DFT results

Compound; Symmetry; System; Functional; Remark; Electronic density of states near the Fermi level (within about 0.2 eV) [states/eV per atom]
Cu5Ni6Ta; #10; (001) surface, 6.1 Å film; HSE06 hybrid DFT; doubtful; 0.384
GaLa2Te; #166; (11-20) surface, 6.5 Å film; HSE06 hybrid DFT; -; 0.448